DFT results

A phosphorus dopant on a silicon site in 3C-carborundum (space group F-43m) (3C structure, net charge +1, tetrahedral (T_d) configuration) was studied in RPBE at r²SCAN's lattice, where its average P–C bond length over 4 bonds to the defect P equals 1.824 Å.